DFT results

[r2SCAN+rVV10] TlNbO3 in P4mm: theoretical density = 7.52 g/cm^3, energy relative to the most stable decomposition products = 45 meV per atom, cohesive energy of the solid = 5.83 eV/atom